transition-state theory with Eckart tunneling on r2SCAN-D4//ωB97X-D3(BJ) gives the gas-phase reaction Nb(NH2)F4 + NH3 → Nb(NH2)2F3 + HF (remark: the same calculation in ωB97M-V missed its lab check on rates) a log10(k∞/cm³ molecule⁻¹ s⁻¹) at 100 °C of -22.0, a log10(k∞/cm³ molecule⁻¹ s⁻¹) at 200 °C of -20.1, a log10(k∞/cm³ molecule⁻¹ s⁻¹) at 300 °C of -18.8 and a log10(k∞/cm³ molecule⁻¹ s⁻¹) at 400 °C of -17.9.

RPBE ΔSCF on r2SCAN+rVV10 geometries predicts that a C atom (in C2H5N; bonded to 2 H and N, and to 2 Co of the surface) of the adsorbed product of the step NMe2* → MeN=CH2* + H* (earlier: NMe2 is adsorbed alone) on adsorbate-free Co(0001) (coverage 1.19 per nm²) (remark: its lab check passed, but had no case like this; the product may have lower forms) has a C 1s core-level binding energy (CLBE, Fermi-level reference, aligned to one measured peak) of 284.89 eV.

HSE06 on r2SCAN geometries gives a Ga atom (with a share of the trapped electrons; neighbours O at 1.89, 1.93 and 1.94 Å; nearest metal Zn at 2.47 Å; 1.49 Å from the defect) at an O vacancy (charge 0; the missing O was bonded to 1 Ga and 2 Zn; nearest metals Ga at 1.5 Å, Zn at 1.5 Å, Zn at 2.1 Å, Ga at 3.2 Å and Zn at 3.4 Å) in a-GaZnO (Ga:Zn = 1:2) (remark: such values missed their lab check; a learned potential made the glass; the sign means little, as η is near 1) a ⁷¹Ga NMR quadrupolar coupling parameter C_Q of 18.1 MHz and a quadrupolar asymmetry parameter ηQ of 0.93.

LAK on r2SCAN geometries predicts that an O atom (bonded to 1 In and 2 Ga; 2.77 Å from the defect) at interstitial H (charge -1; as H on metal; nearest metals Ga at 1.5 Å, Ga at 2.6 Å, Ga at 2.6 Å, In at 2.9 Å and Zn at 3.2 Å) in In-Ga-Zn oxide (amorphous, 1:4:1 metal atomic ratio) (remark: such values missed their lab check; a learned potential made the glass; usually not the lowest form at this charge; includes a lasting rearrangement of the glass) has a ¹⁷O quadrupole coupling C_Q (eQV_zz/h) of 3.28 MHz.

r2SCAN on r2SCAN+rVV10 geometries gives the reaction Si-CH3 + H2S → Si-SH + CH4 of one molecule with one Si-CH3 bond in organosilicate glass (SiCOH) with CH3/Si = 1 (Si22C22O33H66 model) (at one 1.85 Å bond picked for a low transition state, with the attacked Si bonded to 2 O and 2 C, and the leaving C to 3 H and 1 Si at angles of 111°, 111° and 113° to the bond) (remark: barely checked against measurements; the glass is a bond-switching model; probably about 0.2 eV too low, to judge by coupled cluster on molecules) a transition-state energy relative to the gas-phase molecule and pristine glass of 2.12 eV and a barrier to reaction from the molecule's energetically most favourable state beside the bond of 2.19 eV.

RPBE//r2SCAN+rVV10 gives the reaction O-H* + Ta(NMe2)5 → O-Ta(NMe2)4* + HNMe2 (first ligand exchange) on OH-functionalized amorphous SiO2 (4.1 groups/nm²) (1.45 nm² cell) (remark: not checked against measurements; one patch of a glass that a learned potential made) a pre-reaction adsorption energy (negative = energetically favorable) of 0.50 eV, a ΔE from infinitely separated reactants to infinitely separated products of -0.65 eV, a ΔE from infinitely separated reactants to infinitely separated products for the best of the sites tested of -0.87 eV, a reaction energy from isolated reactants to adsorbed products (before desorption) of 0.31 eV and a desorption energy of the gas-phase product of -0.95 eV.

PBEsol ΔSCF on r2SCAN geometries gives the complex formed by Al-site Sc and Al-site Ga in wurtzite AlN (charge 0, atom: Ga with 4 N at 1.93 to 1.95 Å, part of the defect) (remark: such values missed their lab check, which had only other elements) a Ga 2p core-level binding energy shift relative to substitutional Ga on the Al site in charge state 0 of -0.01 eV.

r2SCAN+rVV10 + transition-state theory with a kT/h prefactor predicts that a threefold-coordinated Ge with a dangling bond, bonded to two Ge and one Si, near the interface of SiO2 on strain-relaxed Si0.25Ge0.75(001) (0.5 Å into the Si0.25Ge0.75 from interface 2, total charge 0, reaction: Ge-H + HF → Ge-F + H2) (remark: one path at one site in one model; the products have a lower arrangement; not checked against measurements) has a log10 of the reverse-reaction rate per second with zero-point vibrational energy correction, 125 °C of 0.4 and a log10 of the reverse-reaction rate per second with zero-point vibrational energy correction, 400 °C of 5.7.

r2SCAN+rVV10 gives the reaction Hf-O + NH3 → Hf-NH2 + H-O of one molecule with one Hf-O bond in Hf2Si2O5N2 (amorphous) (at one 2.02 Å bond picked for a low transition state, with the attacked Hf bonded to 6 O, and the leaving O to 2 Hf at an angle of 104° to the bond) (remark: a learned potential made the glass) a calculated Γ-point band gap of the cell before the molecule is introduced of 3.14 eV, a calculated Γ-point band gap of the supercell in the pre-reaction complex of 3.29 eV, a calculated gamma-point energy gap of the simulation cell at the TS geometry of 3.30 eV and a calculated Γ-point band gap of the product supercell of 3.30 eV.

DFT-HSE06 predicts that Ti-site Tc in tetragonal SrTiO3 (space group I4/mcm) (net spin 2 μB at charge +1 and 3 μB at charge 0) (remark: depends on the cell's size; may include a distortion of the host itself; such values missed their lab check) has a spectral width of the emission at T = 0 K (e⁻ capture, initial q = +1) of 0.58 eV.

harmonic transition-state theory on rev-vdW-DF2 gives the reaction MoO2(acac)2* → MoO2(acac)* + acac* on Mo(321) precovered with 5.4 CO per nm² (1.67 nm² cell, acac: acetylacetonate) (remark: this method missed its lab check on clean surfaces' barriers; the surface itself rearranges; the layer rearranges into a higher form than its reference, and a lower one may exist; DFT didn't follow the whole path; may be too fast, as any rise to the separated fragments isn't counted) a log10 of the forward rate coefficient in s⁻¹ at 200 °C of 4.5, a log10 of the forward rate coefficient in s⁻¹ at 300 °C of 6.0, a log10 of the forward rate coefficient in s⁻¹ at 400 °C of 7.1 and a log₁₀ of the reaction probability per gas-surface collision at 300 °C, without blocking by the layer of 0.0.

r2SCAN+rVV10//rev-vdW-DF2 gives the dissociation of adsorbed CH2CHCC into adsorbed CHCHCC and H on Si/Ti-terminated C54 TiSi2(131) (a < b < c setting) (remark: not checked against measurements) a reaction energy with each species adsorbed separately of 0.26 eV.

HISS + transition-state theory with a kT/h prefactor predicts that a near-interface Si dangling bond with three O back-bonds at SiO2/Si-strained Si0.5Ge0.5(001) (3.6 Å into the amorphous SiO2 from interface 2, total charge 0, reaction: Si-H + HF → Si-F + H2) (remark: one path at one site in one model; the reactants have a lower arrangement; not checked against measurements) has a log10 kf (kf in s⁻¹, ZPE-corrected) at 125 °C of -1.6 and a log10 kf (kf in s⁻¹, ZPE-corrected) at 400 °C of 4.5.

r2SCAN with half a core hole predicts that a hydroxyl's O at interstitial H (charge +1) in amorphous In-Zn oxide (In:Zn = 1:5) (remark: such values missed their lab check; a learned potential made the glass; some sites include a lasting rearrangement of the glass) has a mean change in the oxygen K-edge X-ray absorption onset energy of the same atom on introducing the defect (27 sites) of 1.87 eV, an O K-edge absorption onset shift relative to the same atom without the defect, minimum over 27 sites of 1.29 eV, an O K-edge absorption onset shift relative to the same atom without the defect, maximum over 27 sites of 2.60 eV, a 1σ dispersion of the change in onset position of the oxygen K absorption edge over 27 sites of 0.35 eV, an average defect-induced shift in the oxygen K-edge absorption onset over the 6 sites with 1 In and 2 Zn bonded neighbours, each referenced to the same atom without the defect of 1.92 eV and an average defect-induced shift in the absorption onset of the O K edge, same atom with and without the defect, for the 19 absorbing sites bonded to 3 Zn of 1.88 eV.

RPBE//rev-vdW-DF2 gives SiH3N(CH3)2(ads) → SiH2N(CH3)2(ads) + H(ads) on Si-terminated IrSi(011), axes b < a < c, at an F precoverage of 5.1 nm⁻² (1.57 nm² cell) (remark: any barrier to entering the layer is left out; only an estimate, as no saddle converged) an apparent activation barrier, referenced to the gas-phase reactant of 0.09 eV.

ωB97M-V/C-PCM//B3LYP-D4 predicts that the Si(CF3)(OH)2-OSiH3 + HF + H3O⁺ Si-O bond-cleavage step in water, on a cluster model of a low-κ film or silane monolayer (3 further explicit waters, etchant at 1 mol/L, its parts already together, associative path) (remark: this method missed its lab check) has a Gibbs free energy of the reactant complex relative to the separated reactants at 25 °C of 29.3 kJ/mol, a free energy of TS1 (Si–F formation with H transfer) relative to the isolated reactants at 25 °C of 48.2 kJ/mol, a Gibbs energy change from the separated reactants to the first intermediate (adduct) at 25 °C of 37.4 kJ/mol, a ΔG(IM2) relative to isolated reactants (adduct, T = 25 °C) of 32.7 kJ/mol, a Gibbs free energy of TS3 (Si-O bond cleavage) relative to the separated reactants at 25 °C of 36.6 kJ/mol and a ΔG(separated reactants → product complex) at 25 °C of 22.0 kJ/mol.